Calculated properties

Crystal & Space group & Case & Method & Remark & Result \\
\hline
C6H9N5Pd & P-1 & at 8 GPa & r2SCAN+D3(BJ) & doubtful & directionally averaged hole effective mass (harmonic mean) 2.064 m₀ \\
CdZnMg$_{4}$O$_{6}$ & C2 & +2% uniaxial strain along [010], other dimensions held & r2SCAN meta-GGA & - & directionally averaged hole effective mass (harmonic mean) 0.962 m₀; strain-induced change in total energy 3.568 meV/atom; σ (uniaxial, tension positive) 5.878 GPa \\
Ga$_{2}$LaAg$_{3}$O$_{6}$ & C2/m & +1% uniaxial strain along [100] & DFT (PBEsol) & doubtful & directionally averaged hole effective mass (harmonic mean) 1.480 m₀ \\
C$_{12}$H$_{24}$N$_{2}$S$_{2}$ & P$\bar{1}$ & at 4.5 GPa & r2SCAN+rVV10 & doubtful & directionally averaged hole effective mass (harmonic mean) 4.905 m₀ \\
Zn$_{7}$CaO$_{8}$ & P3m1 & - & MS0 & - & directionally averaged hole effective mass (harmonic mean) 0.663 m₀ \\
PdBaO$_{3}$ & P6$_{3}$/mmc & - & SCAN & doubtful & directionally averaged hole effective mass (harmonic mean) 2.946 m₀ \\
C$_{10}$H$_{4}$Cl$_{2}$N$_{4}$S$_{4}$ & P2$_{1}$/c & - & rVV10 & doubtful & directionally averaged hole effective mass (harmonic mean) 1.971 m₀ \\
HgNaSe & C2/m & - & WC & - & directionally averaged hole effective mass (harmonic mean) 0.469 m₀ \\
Sr$_{2}$Ta$_{2}$O$_{7}$ (strontium pyrotantalate) & Cmc2$_{1}$ & +1.5% uniaxial strain along [010], other dimensions held & r2SCAN meta-GGA & doubtful & directionally averaged hole effective mass (harmonic mean) 2.011 m₀ \\
C$_{3}$H$_{12}$AlN & R3m & at 3 GPa & r2SCAN+D3(BJ) & doubtful & directionally averaged hole effective mass (harmonic mean) 2.254 m₀ \\
Zr4N2O5 & I4cm & - & r2SCAN+D3(BJ)-ATM & - & directionally averaged hole effective mass (harmonic mean) 1.701 m₀ \\
Al$_{4}$SiO$_{4}$ & Cmc2$_{1}$ & - & r2SCAN meta-GGA & doubtful & directionally averaged hole effective mass (harmonic mean) 4.415 m₀ \\